1. Tl2MgSiSe4 [I-42m], +2% (001) biaxial strain, out-of-plane dimension fixed: PET-OMAD-S (machine-learned potential) energy relative to the unstrained cell 3.733 meV/atom, mean in-plane stress, positive in tension 1.106 GPa
2. Zn2KBO3Cl2 [R32], ε_biax = +0.75% in the (0001) plane: r²SCAN energy relative to the unstrained cell 0.793 meV/atom, mean in-plane stress, positive in tension 0.818 GPa
3. Zn4Hg2TeSSe4 [C2], strained +1.2% in shear between [100] and [010]: r²SCAN energy relative to the unstrained cell 0.351 meV/atom, shear stress 0.374 GPa
4. Pb5S4Te [R-3m], +2% biaxial strain in the (11-20) plane, other dimensions held: PET-OMat-S (machine-learned potential) energy relative to the unstrained cell 7.623 meV/atom, mean in-plane stress, positive in tension 2.050 GPa
5. GaIn4P3As2 [R3m], ε_[11-20] = +3%, uniaxial: r²SCAN energy relative to the unstrained cell 6.126 meV/atom, uniaxial stress, positive in tension 2.508 GPa
6. dimagnesium silicate [P-3m1], ε_biax = +3% in the (0001) plane: GGA-PBEsol energy relative to the unstrained cell 12.53 meV/atom, mean in-plane stress, positive in tension 6.024 GPa
7. NaCl-type gallium mononitride, +2% axial strain along [001] at fixed cross-section: PET-MAD-S 1.6 (machine-learned potential) energy relative to the unstrained cell 3.934 meV/atom, uniaxial stress, positive in tension 6.483 GPa
8. InSbF6 [C2/m], strained +2.25% in shear between [100] and [010]: r²SCAN (remark: doubtful: the cells may differ in a second way, such as a distortion that only some of them made, so their differences needn't come from the stated change) energy relative to the unstrained cell -0.388 meV/atom
9. In3AgSb2Te2 [P-4m2], +3% (001) biaxial strain, out-of-plane dimension fixed: r²SCAN energy relative to the unstrained cell 16.39 meV/atom, mean in-plane stress, positive in tension 2.382 GPa
10. IrLiTe2 [P-3m1], strained +6.75% in shear between [11-20] and [1-100]: B1WC energy relative to the unstrained cell 17.22 meV/atom, shear stress 3.844 GPa
11. Sn7Se5Te2 [R-3m], strained +4.5% in shear between [11-20] and [0001]: SevenNet-0 (machine-learned potential) energy relative to the unstrained cell 5.901 meV/atom, shear stress 1.502 GPa
12. ScSbO4 [Cmmm], ε_biax = -2% in the (010) plane: MACE-MPA-0 (machine-learned potential) energy relative to the unstrained cell 16.43 meV/atom, mean in-plane stress, positive in tension -11.30 GPa
13. niobium diarsenide [C2/m], +1.5% (001) biaxial strain, out-of-plane dimension fixed: r²SCAN energy relative to the unstrained cell 8.198 meV/atom, mean in-plane stress, positive in tension 4.634 GPa
14. open-framework elemental silicon (Si24), ε_biax = -0.5% in the (010) plane: GFN1-xTB (tight binding) energy relative to the unstrained cell 0.506 meV/atom, mean in-plane stress, positive in tension -0.691 GPa
15. rock salt strontium monoxide [Fm-3m], ε_biax = +2.4% in the (110) plane: rigid-ion Morse (force field) energy relative to the unstrained cell 8.104 meV/atom, mean in-plane stress, positive in tension 3.081 GPa
16. beta-gallium sesquioxide, ε_[100] = -2.4%, uniaxial: vdW-DF2 energy relative to the unstrained cell 2.952 meV/atom, uniaxial stress, positive in tension -3.220 GPa
17. Ruddlesden-Popper Ba2SnO4 [I4/mmm], +1.6% biaxial strain in the (001) plane, other dimensions held: r²SCAN energy relative to the unstrained cell 6.303 meV/atom, mean in-plane stress, positive in tension 3.669 GPa
18. fcc platinum, ε_biax = +1.5% in the (111) plane: GFN1-xTB (tight binding) energy relative to the unstrained cell -3.624 meV/atom, mean in-plane stress, positive in tension -0.906 GPa
19. CrMo2W [F-43m], -2.25% (001) biaxial strain, out-of-plane dimension fixed: r²SCAN energy relative to the unstrained cell 33.21 meV/atom, mean in-plane stress, positive in tension -17.12 GPa
20. HgCd3Sb4As4 [R3m], ε_biax = +4.5% in the (0001) plane: HSE (remark: doubtful) energy relative to the unstrained cell 21.57 meV/atom
21. ZnRhHf4 [P4/mmm], ε_biax = +1% in the (001) plane: MACE-MPA-0 (machine-learned potential) energy relative to the unstrained cell 1.625 meV/atom, mean in-plane stress, positive in tension 1.405 GPa
22. AlBN2 [Pm], +3.6% (100) biaxial strain, out-of-plane dimension fixed: r2SCAN+rVV10 energy relative to the unstrained cell 40.50 meV/atom, mean in-plane stress, positive in tension 18.42 GPa
23. HfS3 [P21/m], -3% uniaxial strain along [010]: rev-vdW-DF2 energy relative to the unstrained cell 9.220 meV/atom, uniaxial stress, positive in tension -4.855 GPa
24. orthorhombic chromium monoboride, strained +2.25% in shear between [001] and [010]: CHGNet 0.3.0 (machine-learned potential) energy relative to the unstrained cell 0.853 meV/atom, shear stress 1.481 GPa